Computed values

crystal; space group; theory; result; observed
PbS; P63/mmc; r²SCAN; calculated minimum direct band gap 0.26 eV; PbS (rocksalt, Fm-3m): smallest direct gap 0.41 eV (300 K, direct)
CaCl2; P42/mnm; HSE06; "calculated minimum direct band gap 6.84 eV; density ρ 2.13 g/cm³"; "CaCl2 (Pnnm): band gap 10.5 eV (single crystal, XPS and quantum yield); CaCl2 (hydrophilite, Pnnm): density 2.15 g/cm³"
Nb9O21(PO4); C2; HSE06; calculated minimum direct band gap 3.89 eV; -
CaGa2Se2Br2; P3m1; HSE06; calculated minimum direct band gap 1.91 eV; -
MgSn2WO6; R3m; HSE06; "calculated minimum direct band gap 3.20 eV; density ρ 6.80 g/cm³; energy above the convex hull of competing phases 158 meV per atom"; -
MgInS2Br; R-3m; HSE06; calculated minimum direct band gap 3.06 eV; -
KIn(OH)4; I-4; HSE06; calculated minimum direct band gap 5.03 eV; -
Hg3AsS4Cl; P31c; r2SCAN+rVV10; calculated minimum direct band gap 2.26 eV; -
Si2N2ICl; P21; HSE06; calculated minimum direct band gap 5.13 eV; -
Ag2PbSeI2; R3m; HSE06; calculated minimum direct band gap 1.21 eV; -
Rb2CaCl4; I4/mmm; HSE06; calculated minimum direct band gap 6.39 eV; -
NaSbSe2; Fdd2; HSE06; "calculated minimum direct band gap 1.57 eV; density ρ 4.68 g/cm³; energy above the convex hull of competing phases 14 meV per atom"; "NaSbSe2 (Fm-3m): band gap 1.3 eV (298 K, approximate); NaSbSe2 (β, NaCl type, high-temperature modification, Fm-3m): density 4.68 g/cm³ (directly measured, not X-ray density)"